## C30H38N6O2 (P-1)
r2SCAN+rVV10 results
effective electron mass at 2° to the a direction: 0.82 m_e
[01−1]-direction electron mass: 9.3 m_e
me* at 21° from [011]: 30 m_e

## Zn2NiTeO6 (C2/c)
r2SCAN+U results
effective electron mass at 9° to the a direction: 0.24 m_e
me*[010]: 0.26 m_e
effective mass of electrons at an angle of 9° to the normal of the ab plane: 0.32 m_e

## AgCoF5 (C2/c)
r2SCAN+U results
me*[010]: 2.5 m_e
effective electron mass at 7° to the a direction: 3.7 m_e
effective mass of electrons at an angle of 7° to the normal of the ab plane: 35 m_e

## K3TlNp2O9 (P-3m1)
r2SCAN meta-GGA results
conduction-band effective mass parallel to the ab plane: 2.2 m_e
electron effective mass along the c axis: 1.1 m_e

## RbKTcCl6 (P-31c)
r2SCAN+rVV10 results
conduction-band effective mass parallel to the ab plane: 27 m_e
electron effective mass along the c axis: 31 m_e

## CsGeB3O7 (Pna21)
r2SCAN meta-GGA results
me*[100]: 0.50 m_e
me*[010]: 0.62 m_e
electron effective mass along the c axis: 0.67 m_e

## AgPS (Pnma)
r2SCAN meta-GGA results
me*[010]: 0.16 m_e
electron effective mass along the c axis: 3.0 m_e
me*[100]: 9.7 m_e

## RbAl(SeO3)(SeO4) (R-3m)
r2SCAN meta-GGA results
conduction-band effective mass parallel to the ab plane: 0.44 m_e